First-principles data

Al3AsInP3 (010) surface (Cm, no. 8), film 4.0 angstroms in thickness
functional: r2SCAN meta-GGA
CBM depth below vacuum: 3.60 eV

HfO4Sn, (001)-cut slab, thickness t ≈ 10 Å (ordered-cell indices), Se substitution at the outermost O sites
functional: GAM
CBM depth below vacuum: 5.91 eV

AgC2Li (11-20) surface (P-6m2, no. 187), film 7.5 angstroms in thickness
functional: DFT (PBEsol)
CBM depth below vacuum: 5.80 eV

BaCoO5Ta (110) surface (C2/c, no. 15), film 10.6 angstroms in thickness
functional: HSE03
CBM depth below vacuum: 2.87 eV